Simulation summary

Task: estimate the r²SCAN result for Pd5Ir (space group Cmmm, No. 65).
Answer: bulk modulus under hydrostatic loading 197 GPa

Task: estimate the r²SCAN result for CsSb(AsO4)2 (space group P-3).
Answer: computed direct band gap 3.47 eV and computed band gap including spin-orbit coupling 3.29 eV

Task: estimate the r2SCAN+rVV10 result for RuBr3Cl (space group Cmcm, No. 63).
Answer: computed energy gap 0.84 eV

Q: What does r²SCAN give for TlLi2K3F9 (space group P-3m1, No. 164)?
A: The computed energy gap is 0.00 eV.

Q: What does r²SCAN give for PdRh3Ca2As4 (space group P-4m2, No. 115)?
A: The plasma frequency is 4.07 eV, the v_F,rms is 4.38 ×10⁵ m/s, the product of electrical resistivity ρ and carrier mean free path λ is 14.2 ×10⁻¹⁶ Ω m², the smallest principal plasma frequency is 2.86 eV, the maximum plasma energy ħω_p is 4.56 eV and the ρ × λ (best axis) is 11.2 ×10⁻¹⁶ Ω m².

Task: estimate the r2SCAN shifted to the HSE06 gap result for TiSrO3 (space group P21/m, No. 11).
Answer: n_b(589 nm) 1.80, n_c(589 nm) 1.83 and refractive index n at 589 nm for polarisation normal to (100) 1.92
In experiments on TiSrO3 (cubic, Pm-3m), the refractive index is 2.41 (mean index) and the refractive index is 2.4082 (at 589 nm).

Task: estimate the r²SCAN result for Al2Pd9Sb (space group P4/mmm, No. 123).
Answer: enthalpy of formation -0.54 eV/atom

Task: estimate the r²SCAN result for Sn7Mg12Sr2 (space group P-6, No. 174).
Answer: electronic DOS at the Fermi energy 0.16 per eV per atom